Computed values

When a sheet of In2Ga4Se3S3 is calculated with HSE06 hybrid DFT (remark: doubtful), the electron affinity is 3.59 eV.